Compound  Case  Method  Remark  Magnetic moment of the Mn solute [μB]
Mn substituting for Al at the (211) twin boundary in θ-CuAl2  2.71 solute atoms per nm²  DFT-LDA  may include another fault beside the boundary  2.97
Mn substituting for Si at the (011) twin boundary in C54 TiSi2  0.88 solute atoms per nm², with a the shortest axis and c the longest  r2SCAN meta-GGA  the functionals differ on the solute's moment  2.96